r²SCAN+rVV10 predicts that a (100)-oriented TlSe-type InGaTe2 surface (I4/mcm, #140) (thickness t = 16.5 Å) has a conduction band minimum below the vacuum level of 4.8 eV.
HSE06 gives Mn2CoB2 (Cmmm, #65) (remark: doubtful: it includes the strain energy of another functional's geometry) a formation energy of -0.1 eV per atom.
HSE06 predicts that Sr3SeTeS (C2/m, #12) has a computed electronic band gap of 2.7 eV.
HSE06 predicts that Cd substituting for In in Mg2Y3In (P-3m1) (25% Cd) has a density of electronic states g(E) within roughly 0.4 eV on either side of the Fermi level of 0.654 states/eV per atom.
HSE06 gives a neutral missing sulfur atom (v_S) (site 2 of 5) in a sheet of WMo2S5Te (27-atom simulation cell) (remark: doubtful) an ionization energy of 5.3 eV.
r²SCAN+rVV10 gives a substitutional silver impurity at the indium site (Ag_In) in Pd4In3 (R-3, #148) (substituted fraction x = 1/12) a density of electronic states g(E) within roughly 0.4 eV on either side of the Fermi level of 0.375 states/eV per atom.
MS1 predicts that TaNb2WC3 (R3m, #160) has a density of electronic states g(E) within roughly 0.4 eV on either side of the Fermi level of 0.409 states/eV per atom.
HSE06 predicts that a (001)-oriented SrN surface (C2/m, #12) (thickness t = 6.6 Å) (remark: doubtful) has a computed direct band gap of 0.407 eV.
r²SCAN+D3(BJ) gives a neutral Cu vacancy in Rh2Cu (P-3m1) (27-atom cell) a density of electronic states g(E) within roughly 0.4 eV on either side of the Fermi level of 1.184 states/eV per atom.
HSE06 gives Mg6TiO8 (Fm-3m, #225) a formation energy of -2.9 eV per atom.
PET-OMat-S (machine-learned potential) gives a neutral missing scandium atom (v_Sc) (8-fold site) in Sc3HfCo4 (Pmmm, #47) (32-site supercell, all Δμ = 0 relative to the elemental phases) a defect formation energy of 3.1 eV.
vdW-DF-cx gives Cl substituting for O (next to 1 Ge and 1 Si) in GeSiN2O (Pc) (1 in 8) (remark: doubtful: it includes the strain energy of another functional's geometry) a substitution energy E_sub of 3.8 eV.
PET-OMat-S (machine-learned potential) predicts that a (11-20)-oriented CuHfNS surface (R-3m, #166) (thickness t = 7.2 Å) has an E_surf of 0.9 J/m².
SevenNet-0 (machine-learned potential) predicts that FeNi3P2 (C2/c, #15) has a formation energy of -0.5 eV per atom.
HSE06 predicts that Cu substituting for Ni in La5Ni2Al (Fmmm) (1 in 8) has a density of electronic states g(E) within roughly 0.4 eV on either side of the Fermi level of 0.828 states/eV per atom.
BEEF-vdW predicts that a (100)-oriented film of ZrCoPt2 (thickness ≈ 8 Å, indexed as {110} in the underlying tetragonal cell) has a WF of 4.5 eV.